## Co5Ni4Cu2Ag (Cm)
BEEF-vdW results
remark: doubtful: it includes the strain energy of another functional's geometry
energy of mixing from Co5Ni4Cu3 and Co5Ni4Ag3 in the Cm structure: 23.61 meV/atom